Computed values

Crystal, Space group, Functional, Result
ZnInPS, "R3m, No. 160", r2SCAN, S quadrupolar coupling constant C_Q (absolute value) 1.09 MHz; highest-frequency S NQR line 0.546 MHz
magnesium indium antimonide Mg8In2Sb, "C2/m, No. 12", r2SCAN, Sb quadrupolar coupling constant C_Q (absolute value) 50.0 MHz; highest-frequency Sb NQR line 14.6 MHz
La2Ge2Te, "R-3m, No. 166", r2SCAN+rVV10, Ge quadrupolar coupling constant C_Q (absolute value) 53.0 MHz; highest-frequency Ge NQR line 8.84 MHz; V_zz(Te) 1.15 ×10²¹ V/m²; EFG asymmetry parameter η at the Te site 0.06
lanthanum bismuth selenide LaBiSe3, "Pnma, No. 62", r2SCAN+rVV10, Bi quadrupolar coupling constant C_Q (absolute value) 133 MHz; highest-frequency Bi NQR line 22.2 MHz
rubidium mercury uranium chloride RbHgUCl6, "P-31c, No. 163", r2SCAN+rVV10, Cl quadrupolar coupling constant C_Q (absolute value) 9.03 MHz; highest-frequency Cl NQR line 4.62 MHz
BaMg2P2, Fddd, r2SCAN+rVV10, Mg quadrupolar coupling constant C_Q (absolute value) 3.17 MHz; highest-frequency Mg NQR line 0.872 MHz; V_zz(P) -1.07 ×10²¹ V/m²; EFG asymmetry parameter η at the P site 0.68
Sr6Ge2N, "P21/c, No. 14", r2SCAN, N quadrupolar coupling constant C_Q (absolute value) 0.403 MHz; highest-frequency N NQR line 0.373 MHz
potassium thallium chromium bromide KTl2CrBr6, "R-3, No. 148", r2SCAN+U+rVV10, Br quadrupolar coupling constant C_Q (absolute value) 171 MHz; highest-frequency Br NQR line 86.1 MHz
barium titanium vanadium sulfide Ba2TiVS6, "P-3m1, No. 164", r2SCAN, Ti quadrupolar coupling constant C_Q (absolute value) 16.9 MHz; highest-frequency Ti NQR line 3.61 MHz; V_zz(V) -7.51 ×10²¹ V/m²; EFG asymmetry parameter η at the V site 0.07; V quadrupolar coupling constant C_Q (absolute value) 9.45 MHz; highest-frequency V NQR line 2.02 MHz
Zr-Pd-Pt compound ZrPdPt4, "Cmcm, No. 63", r2SCAN, Pd quadrupolar coupling constant C_Q (absolute value) 84.2 MHz; highest-frequency Pd NQR line 25.3 MHz
RuOF2, "Pca21, No. 29", r2SCAN+rVV10, O quadrupolar coupling constant C_Q (absolute value) 4.11 MHz; highest-frequency O NQR line 1.19 MHz
KHgOCl, "Pmma, No. 51", r2SCAN+rVV10, O quadrupolar coupling constant C_Q (absolute value) 8.61 MHz; highest-frequency O NQR line 2.50 MHz